Simulation summary

- gaseous SiF2(OSiH3), name: difluoro(siloxo)silicon: binary-encounter-Bethe (BEB) theory on G0W0 levels//ωB97X-D3(BJ) (remark: not checked against measurements) electron energy at which the ionization cross section peaks 88 eV
- gaseous SiH3(hfac), name: (hexafluoroacetylacetonato)silane: binary-encounter-Bethe (BEB) theory on G0W0 levels//ωB97X-D3(BJ) (remark: not checked against measurements) electron energy at which the ionization cross section peaks 100 eV
- gaseous InH(NMe3), name: hydrido(trimethylamine)indium: binary-encounter-Bethe (BEB) theory on G0W0 levels//ωB97X-D3(BJ) (remark: not checked against measurements) electron energy at which the ionization cross section peaks 70 eV
- gaseous GeH(OMe)3, name: trimethoxygermane: binary-encounter-Bethe (BEB) theory on G0W0 levels//ωB97X-D3(BJ) (remark: not checked against measurements) electron energy at which the ionization cross section peaks 81 eV
- gaseous Sb(OH)2, name: dihydroxoantimony: binary-encounter-Bethe (BEB) theory on G0W0 levels//ωB97X-D3(BJ) (remark: not checked against measurements) electron energy at which the ionization cross section peaks 74 eV
- gaseous ZnMe2, name: dimethylzinc: binary-encounter-Bethe (BEB) theory on G0W0 levels//ωB97X-D3(BJ) (remark: not checked against measurements) electron energy at which the ionization cross section peaks 78 eV
- gaseous ZnMe(StBu), name: (tert-butanethiolato)(methyl)zinc: binary-encounter-Bethe (BEB) theory on G0W0 levels//ωB97X-D3(BJ) (remark: not checked against measurements) electron energy at which the ionization cross section peaks 72 eV
- gaseous SeOF, name: fluorooxoselenium: binary-encounter-Bethe (BEB) theory on G0W0 levels//ωB97X-D3(BJ) (remark: not checked against measurements) electron energy at which the ionization cross section peaks 91 eV
- gaseous SiH3(nBu), name: butylsilane: binary-encounter-Bethe (BEB) theory on G0W0 levels//ωB97X-D3(BJ) (remark: not checked against measurements) electron energy at which the ionization cross section peaks 69 eV
- gaseous ZnMe(dmae), name: (2-dimethylaminoethoxo)(methyl)zinc: binary-encounter-Bethe (BEB) theory on G0W0 levels//ωB97X-D3(BJ) (remark: not checked against measurements) electron energy at which the ionization cross section peaks 84 eV
- gaseous CFClBrI, name: bromochlorofluoroiodomethane: binary-encounter-Bethe (BEB) theory on G0W0 levels//ωB97X-D3(BJ) (remark: not checked against measurements) electron energy at which the ionization cross section peaks 68 eV
- gaseous NI3, name: nitrogen triiodide: binary-encounter-Bethe (BEB) theory on G0W0 levels//ωB97X-D3(BJ) (remark: not checked against measurements) electron energy at which the ionization cross section peaks 56 eV
- gaseous InEt3, name: triethylindium: binary-encounter-Bethe (BEB) theory on G0W0 levels//ωB97X-D3(BJ) (remark: not checked against measurements) electron energy at which the ionization cross section peaks 71 eV
- gaseous SnH2(NCMe), name: (acetonitrile)dihydridotin: binary-encounter-Bethe (BEB) theory on G0W0 levels//ωB97X-D3(BJ) (remark: not checked against measurements) electron energy at which the ionization cross section peaks 60 eV
- gaseous AlH(OSiMe3), name: hydrido(trimethylsiloxo)aluminium: binary-encounter-Bethe (BEB) theory on G0W0 levels//ωB97X-D3(BJ) (remark: not checked against measurements) electron energy at which the ionization cross section peaks 68 eV
- gaseous BrF2, name: bromine difluoride: binary-encounter-Bethe (BEB) theory on G0W0 levels//ωB97X-D3(BJ) (remark: not checked against measurements) electron energy at which the ionization cross section peaks 97 eV
- gaseous SiH(NsBu2), name: (di-sec-butylamido)hydridosilicon: binary-encounter-Bethe (BEB) theory on G0W0 levels//ωB97X-D3(BJ) (remark: not checked against measurements) electron energy at which the ionization cross section peaks 70 eV
- gaseous TeMe(NiPr2), name: (diisopropylamido)(methyl)tellurium: binary-encounter-Bethe (BEB) theory on Hartree-Fock orbitals with an ωB97M-V threshold (remark: not checked against measurements) electron energy at which the ionization cross section peaks 70 eV
- gaseous GaMe3(NCMe), name: (acetonitrile)trimethylgallium: binary-encounter-Bethe (BEB) theory on G0W0 levels//ωB97X-D3(BJ) (remark: not checked against measurements) electron energy at which the ionization cross section peaks 73 eV
- gaseous InS, name: indium monosulfide: binary-encounter-Bethe (BEB) theory on G0W0 levels//ωB97X-D3(BJ) (remark: not checked against measurements) electron energy at which the ionization cross section peaks 58 eV
- gaseous As(NH2)(NHtBu)2, name: aminobis(tert-butylamino)arsine: binary-encounter-Bethe (BEB) theory on G0W0 levels//ωB97X-D3(BJ) (remark: not checked against measurements) electron energy at which the ionization cross section peaks 72 eV
- gaseous CFCl, name: chlorofluoromethylene: binary-encounter-Bethe (BEB) theory on G0W0 levels//ωB97X-D3(BJ) (remark: not checked against measurements) electron energy at which the ionization cross section peaks 85 eV
- gaseous SiMe2(NMe2), name: (dimethylamido)dimethylsilicon: binary-encounter-Bethe (BEB) theory on G0W0 levels//ωB97X-D3(BJ) (remark: not checked against measurements) electron energy at which the ionization cross section peaks 69 eV
- gaseous SiI(OMe)3, name: iodotrimethoxysilane: binary-encounter-Bethe (BEB) theory on G0W0 levels//ωB97X-D3(BJ) (remark: not checked against measurements) electron energy at which the ionization cross section peaks 74 eV